filled β-Mn-type Mo3Pd2N, (0 0 1) face, 5.1 Å thin film by HSE06 => average DOS within approximately ±0.2 eV of the Fermi level 0.604 states/eV per atom
MgTi2Mo, slab model of the (110) surface, roughly 9 angstroms thick, using the ordered phase's crystallographic axes, outermost magnesium atoms replaced by silver by MGGAC => average DOS within approximately ±0.2 eV of the Fermi level 1.023 states/eV per atom
tetragonal TiPd2Sn [I4/mmm], (1 0 0) face, 6.4 Å thin film by HSE06 => average DOS within approximately ±0.2 eV of the Fermi level 0.638 states/eV per atom
tetragonal Ta2Ru3Al [P4/mmm] by PBEsol => average DOS within approximately ±0.2 eV of the Fermi level 0.776 states/eV per atom, Hill shear modulus 88.80 GPa, VRH-averaged elastic modulus E 238.7 GPa, stiffness matrix element C11 326.3 GPa, stiffness matrix element C12 224.1 GPa, stiffness matrix element C13 205.7 GPa
YAu, slab model of the (100) surface, thickness ~11 Å, Ag replacing the outermost Au atoms by r²SCAN => average DOS within approximately ±0.2 eV of the Fermi level 0.664 states/eV per atom
tetragonal TiRuAgAl [I-4m2] by PBEsol => average DOS within approximately ±0.2 eV of the Fermi level 0.719 states/eV per atom, mean carrier speed at the Fermi energy 3.293 10⁵ m/s, stiffness matrix element C11 195.3 GPa, stiffness matrix element C12 205.0 GPa, stiffness matrix element C13 129.4 GPa, stiffness matrix element C33 240.8 GPa
tetragonal Pt5Ag4 [I4/mmm] by SG4 => average DOS within approximately ±0.2 eV of the Fermi level 0.667 states/eV per atom
tetragonal YSc4 [I4/m], (1 1 0) face, 5.2 Å thin film by r²SCAN => average DOS within approximately ±0.2 eV of the Fermi level 2.357 states/eV per atom
trigonal Ta4Nb5 [P-3m1] by HISS => average DOS within approximately ±0.2 eV of the Fermi level 1.126 states/eV per atom
trigonal diyttrium carbide [P-3m1] by r²SCAN => average DOS within approximately ±0.2 eV of the Fermi level 0.861 states/eV per atom, mean carrier speed at the Fermi energy 2.252 10⁵ m/s
rhombohedral SnGe3 [R-3] by HSE06 => average DOS within approximately ±0.2 eV of the Fermi level 0.160 states/eV per atom
tetragonal VRuGa [I4mm] by LDA => average DOS within approximately ±0.2 eV of the Fermi level 0.517 states/eV per atom, mean carrier speed at the Fermi energy 3.238 10⁵ m/s
hexagonal ZrCu3 [P63/mmc], (0001) face, 8.4 Å thin film by HSE06 => average DOS within approximately ±0.2 eV of the Fermi level 0.609 states/eV per atom
tetragonal MgRh5Zn4 [P4/mmm] by HSE06 => average DOS within approximately ±0.2 eV of the Fermi level 0.354 states/eV per atom
tetragonal Sc2O [I41/amd], (0 0 1) face, 12.0 Å thin film by HSE12s => average DOS within approximately ±0.2 eV of the Fermi level 0.469 states/eV per atom
tetragonal TaNb2 [I4/mmm], (0 0 1) face, 9.8 Å thin film by HISS+SOC => average DOS within approximately ±0.2 eV of the Fermi level 0.661 states/eV per atom
tetragonal LaAg2Al2 [P4/nmm], (1 0 0) face, 13.2 Å thin film by HSE06 => average DOS within approximately ±0.2 eV of the Fermi level 0.568 states/eV per atom
Hf4NiAl [P4/mcc], (101) surface, 6.1 Å film by LDA => average DOS within approximately ±0.2 eV of the Fermi level 1.242 states/eV per atom
orthorhombic Y3RhPd2In2Sn [Amm2], (0 1 0) face, 6.6 Å thin film by PBEsol => average DOS within approximately ±0.2 eV of the Fermi level 0.933 states/eV per atom
tetragonal Ga2Al [P4/mmm], (0 0 1) face, 18.4 Å thin film by HSE06 => average DOS within approximately ±0.2 eV of the Fermi level 0.296 states/eV per atom
tetragonal Sc3Rh2Pt [P4/mmm], (1 0 1) face, 9.1 Å thin film by r2SCAN+SOC => average DOS within approximately ±0.2 eV of the Fermi level 0.426 states/eV per atom
tetragonal Nb5Te4 [I4/m], (1 0 1) face, 6.8 Å thin film by SOGGA => average DOS within approximately ±0.2 eV of the Fermi level 0.675 states/eV per atom
tetragonal PtPd3Ni4 [I4/mmm], (1 0 0) face, 5.7 Å thin film by r2SCAN+rVV10 => average DOS within approximately ±0.2 eV of the Fermi level 0.898 states/eV per atom, spin polarization around the Fermi energy -70.13 %, maximum atom-resolved spin moment 1.218 μ_B
tetragonal Pt3AgGa2 [P4/mmm], (1 1 0) face, 8.1 Å thin film by r²SCAN => average DOS within approximately ±0.2 eV of the Fermi level 0.353 states/eV per atom
LaZnAl [Imm2], (100) surface, 4.6 Å film by HSEsol+SOC => average DOS within approximately ±0.2 eV of the Fermi level 0.895 states/eV per atom
orthorhombic Sr3Bi2O [Cmcm], (1 1 0) face, 7.5 Å thin film by r2SCAN+D3(BJ) (remark: doubtful) => average DOS within approximately ±0.2 eV of the Fermi level 0.262 states/eV per atom
CuAl5 [P4/mmm], (101) surface, 5.4 Å film by vdW-DF3-opt2 => average DOS within approximately ±0.2 eV of the Fermi level 0.491 states/eV per atom
tetragonal Sc3Zr [P4/mmm], (1 1 0) face, 9.0 Å thin film by PBEsol => average DOS within approximately ±0.2 eV of the Fermi level 1.845 states/eV per atom
monoclinic TaV5C6 [C2/m], (0 1 0) face, 13.3 Å thin film by HSEsol => average DOS within approximately ±0.2 eV of the Fermi level 0.312 states/eV per atom
tetragonal Ti2TaMn3 [P4/mmm], (1 0 1) face, 11.3 Å thin film by PBEsol (remark: doubtful) => average DOS within approximately ±0.2 eV of the Fermi level 1.108 states/eV per atom
rhombohedral TaIr3 [R-3m], (0001) face, 11.1 Å thin film by HSE06 => average DOS within approximately ±0.2 eV of the Fermi level 0.481 states/eV per atom
Ni5GeAs2, slab model of the (001) surface, roughly 11 angstroms thick, using the ordered phase's crystallographic axes, outermost arsenic atoms replaced by phosphorus by HSE12s+SOC => average DOS within approximately ±0.2 eV of the Fermi level 0.358 states/eV per atom